Simulation summary

compound & symmetry & system & method & remark & result \\
\hline
Sc2In3GaN6 & C2/m & neutral antisite Ga on the In sublattice (site 1 of 2), 36-atom cell, from the pure elements & r2SCAN meta-GGA & - & defect formation energy -0.36 eV \\
LaNiCuSi2 & P4/nmm & - & DFT-LDA & doubtful: it includes the strain energy of another functional's geometry & E_form -0.68 eV per atom \\
Ir2Zn2B & P4/mbm & (100) slab, 11.3 Å film & HSE06 hybrid DFT & doubtful: it includes the strain energy of another functional's geometry & surface energy γ 2.40 J/m² \\
Tl5F3Br2 & C2/m & (010) surface, 6.4 Å film & HSE06 hybrid DFT & - & calculated VBM–CBM gap 3.16 eV \\
In3Ga2PSb4 & R3m & Bi on the Sb site (site 2 of 4), 1 in 16 & r2SCAN meta-GGA & - & unit-cell edge length a 4.440 Å; cell parameter along the c axis 54.59 Å; mean distance between the dopant and its 4 nearest neighbours 2.787 Å; volume change per atom 0.514 % \\
Ba2Au & I4/mcm & (100) slab, 15.7 Å film & HSE06 hybrid DFT & doubtful: it includes the strain energy of another functional's geometry & surface energy γ 0.21 J/m² \\
Ta4Co5 & I4/mmm & (100) slab, 16.0 Å film & DFT (PBEsol) & - & surface energy γ 3.35 J/m² \\
Heusler ScAg2In & - & neutral antisite In on the Ag sublattice, 64-atom cell, from the pure elements & r2SCAN+SOC & doubtful & defect formation energy 0.15 eV \\